zinc-blende SiGe in F-43m, boron-phosphorus pair (B$_{Ge}$–P$_{Si}$), an ordered alloy, charge 0, C3v symmetry
functional: HSE06 at r²SCAN's lattice
length of the P–B bond at the defect center in a supercell of 64 lattice sites with single-k-point sampling: 2.084 Å